First-principles data

In2SSe [R3m, no. 160], free-standing 2D crystal, 4 layers / PBE+D3(BJ) / mean distance to the nearest neighbour: 2.593 Å / height between the outermost atoms: 29.78 Å / mean spacing of the layers: 8.170 Å
C2Li4N3P [Amm2, no. 38], (110) slab, 6.0 Å film / DFT-PBEsol / mean distance to the nearest neighbour: 1.586 Å / distance between the film's outermost nuclei: 5.373 Å / shortest distance between two atoms: 1.218 Å
Al2Cu2Pt, film with its surfaces parallel to the (001) planes, about 13 Å thick ({110} on the underlying tetragonal axes), with Ag for the outermost Cu / DFT-PBE / mean distance to the nearest neighbour: 2.562 Å / height between the outermost atoms: 12.70 Å / distance from a replaced site to the nearest atom of the rest of the film: 2.651 Å
rock-salt GdS, (110) slab, 5.9 Å film / DFT-PBEsol (remark: not the ground state) / mean distance to the nearest neighbour: 2.709 Å / distance between the film's outermost nuclei: 3.987 Å / shortest distance between two atoms: 2.652 Å